compound  symmetry  case  method  remark  result  measured
Al2CdO6Sn  P-3m1, trigonal  -  HSE06 hybrid DFT  -  calculated VBM–CBM gap 0.37 eV  -
KN3  P4/mmm  -  PET-OMAD-S (machine-learned potential)  -  formation energy from the elements -0.24 eV/atom  KN3 (I4/mcm): formation enthalpy -1.4 kJ/mol (298 K)
ReSSe  P-3m1, trigonal  -  PBE+D3(BJ)  -  formation energy from the elements -0.26 eV/atom  -
InNPSb  P3m1, trigonal  -  PBE+D3(BJ)  -  mean atomic volume 22.5 Å³ per atom  -
cubic perovskite BaO3Ru  -  under 4 GPa  HSEsol  -  calculated VBM–CBM gap 0.00 eV  -
ordered MgSe0.8Te0.2  I-4m2, tetragonal  -  PBE0  -  calculated lowest direct bandgap 3.662 eV  -
ordered Mg0.5Cd0.5Te  Cm, monoclinic  -  DFT (PBE)  -  lowest Γ-point phonon frequency excluding acoustic modes (imaginary reported as negative) 29.29 1/cm; average high-frequency dielectric constant 6.773  -
CNNb2  Imm2, orthorhombic  +1.5% biaxial strain parallel to (001)  DFT (PBE)  -  maximum distance from C to its first-shell neighbors 2.280 Å; perpendicular strain ε⊥ along the (001) normal -0.859 %  -
BaTiO3  Amm2  -  DFT (PBE)  -  calculated VBM–CBM gap 2.33 eV  BaTiO3 (perovskite): band gap 3.2 eV (approximate, undoped)
ordered Sn1.5Ge0.5C  I-4m2, tetragonal  uniaxial [110] strain of -2%  DFT (PBEsol)  -  a-axis lattice constant 3.769 Å; cell parameter along the c axis 16.37 Å; density 6.468 g cm⁻³; mean distance to the closest neighbouring atom 2.282 Å; shortest bond length from C to its first coordination sphere 2.223 Å; maximum distance from C to its first-shell neighbors 2.240 Å  -
AuBr4Ga  C2/m, monoclinic  in the AuInBr4 lattice  PBE+D3(BJ)  doubtful  hole effective mass (harmonic mean over directions) 1.965 m_e  -
HfZrGe2O8  I-4  +2.25% biaxial strain in the (100) plane  DFT (PBEsol)  -  cell parameter along the c axis 10.75 Å; density 7.071 g cm⁻³; mean distance to the closest neighbouring atom 1.845 Å; shortest bond length from O to its first coordination sphere 1.786 Å; maximum distance from O to its first-shell neighbors 1.793 Å; perpendicular strain ε⊥ along the (100) normal -1.735 %  -
MoN2Nb  Pmm2, orthorhombic  -  MACE-MPA-0 (machine-learned potential)  -  formation energy from the elements -0.68 eV/atom  -
Eu4ZrZn15  R-3m  -  PBE+U  -  magnetic moment per atom 1.48 μB per atom  -
AlGaNSb  Pmm2, orthorhombic  -  DFT (PBEsol)  -  density 5.248 g cm⁻³; mean distance to the closest neighbouring atom 2.133 Å; a-axis lattice constant 3.137 Å; unit cell dimension b 4.053 Å; cell parameter along the c axis 5.785 Å; ⟨dNN⟩ (Sb site, 4-fold coordination) 2.778 Å  -
ordered W0.5Mo0.5  Cmmm, orthorhombic  uniaxial [001] strain of +1%  DFT (PBE)  -  DOS near EF (about ±0.2 eV) 0.532 states/eV per atom; average Fermi velocity 7.798 10⁵ m/s; stress along the uniaxial loading direction (positive for tension) 3.311 GPa  -
Mg2Cd2SeTe3  Fmm2  +1.6% biaxial strain in the (001) plane  PET-OMAD-S+D3(BJ) (machine-learned potential)  -  mean atomic volume 31.0 Å³ per atom  -
TiSO5  Pnma  -1.6% biaxial strain in the (001) plane  DFT (PBEsol)  doubtful  hole effective mass (harmonic mean over directions) 1.416 m_e  -
Ge3Sc2Se3Te3  C2/m  +1.6% uniaxial strain along [001]  DFT (PBE)  -  mean atomic volume 26.4 Å³ per atom  -
Al3As2P  P3m1, trigonal  +0.5% biaxial strain parallel to (0001)  PBE+D3(BJ)  -  energy relative to the unstrained structure 0.587 meV/atom; mean biaxial stress (tension positive) 0.848 GPa  -
Al3AsP2  P3m1, trigonal  -  PET-OMat-S (machine-learned potential)  -  Voigt–Reuss–Hill shear modulus 43.78 GPa; Hill-averaged Young's modulus 110.4 GPa; elastic constant C11 143.4 GPa; elastic constant C12 48.22 GPa; elastic constant C13 38.68 GPa; elastic constant C33 153.3 GPa  -
Al3N4Y  Cmmm, orthorhombic  +3% (001) biaxial strain, out-of-plane dimension fixed  DFT (PBE)  without LO-TO splitting  highest Γ-point phonon frequency 670 1/cm  -
ordered Ge0.75Si0.25  P-4m2, tetragonal  uniaxial [001] strain of +2%  r2SCAN meta-GGA  -  calculated lowest direct bandgap 0.908 eV  -
ε-CW2  -  +3% (0001) biaxial strain, out-of-plane dimension fixed  PET-OMAD-S (machine-learned potential)  -  energy relative to the unstrained structure 43.54 meV/atom; mean biaxial stress (tension positive) 17.59 GPa  -
ordered Sn0.5Ge0.5Se0.25Te0.75  Cm, monoclinic  uniaxial [001] strain of -0.75%  r2SCAN meta-GGA  -  mean atomic volume 29.3 Å³ per atom  -
tetragonal ZrOS  P4/nmm  -1% uniaxial strain along [110]  DFT (PBE)  without LO-TO splitting  highest Γ-point phonon frequency 564 1/cm  -
CoNi2Si6  Immm, orthorhombic  uniaxial [100] strain of +2%  LAK  -  DOS near EF (about ±0.2 eV) 0.131 states/eV per atom; energy relative to the unstrained structure 3.468 meV/atom; stress along the uniaxial loading direction (positive for tension) 4.256 GPa  -
In4Al3P3As4  R3m  -1% biaxial strain in the (0001) plane  DFT (PBE)  -  energy relative to the unstrained structure 2.128 meV/atom; mean biaxial stress (tension positive) -1.353 GPa  -
CuF2Li  P4/mmm, tetragonal  -  DFT (PBE)  without LO-TO splitting  highest Γ-point phonon frequency 404 1/cm  -
CMg3Te  Pm-3m, cubic  +0.8% biaxial strain parallel to (001)  PBEsol+D3(BJ)  -  energy relative to the unstrained structure 1.153 meV/atom; mean biaxial stress (tension positive) 1.302 GPa  -
Ag2S  Fm-3m, cubic  in the Na2S lattice  DFT-LDA  -  mean distance to the closest neighbouring atom 2.768 Å; ⟨dNN⟩ (Ag site, 4-fold coordination) 2.768 Å  -
Y2NiSi4O12  C2/m  -  r2SCAN meta-GGA  -  largest local spin magnetic moment μ_spin 1.730 μ_B  -